Computed values

Calculations on a Hf2RuAl3(10-10) slab in #194 (9.0 Å thick film) with DFT-PBEsol yield an electron work function of 3.82 eV.
With MS0, we obtain for a Ta(Pt) center in fluorite-type PtIn2 (1/8 substitution) a density of states within about 0.4 eV of the Fermi energy of 0.455 states/eV per atom.
Calculations on Sc3SnO in #221 with hybrid DFT (HSE06) yield a density of states within about 0.4 eV of the Fermi energy of 0.776 states/eV per atom.
Calculations on a neutral Vac(Se) center in Ba3SSe2 in #164 (24-atom supercell) with DFT-PBEsol (remark: doubtful: the moment doesn't fit the electron count, so bands are partly filled on this k-mesh) yield a total spin magnetic moment of the cell of 1.111 Bohr magnetons and a maximum site-projected spin moment of 0.013 Bohr magnetons.